- MgCd<sub>2</sub>Zn<sub>3</sub>Se<sub>6</sub> [Cm], antimony incorporated on the cadmium sublattice (site 2 of 2), 1 in 6: r2SCAN a-axis length 15.63 Å, lattice parameter b 4.106 Å, unit cell dimension c 9.870 Å, average distance from the impurity site to the 4 nearest atoms 2.842 Å, relative change in mean atomic volume 0.916 %